Computed values

cubic Sc2O3
functional: DFT (r2SCAN)
density: 3.86 g cm⁻³
energy above the convex hull of competing phases: -729 meV/atom
cohesive energy of the solid: 7.16 eV/atom
expt.: density 3.864 g/cm³ (cubic, 298 K), cohesive energy 7.07 eV per atom (heats of formation)

InCu2Se3 in #9
functional: r2SCANh
computed Eg: 0.0 eV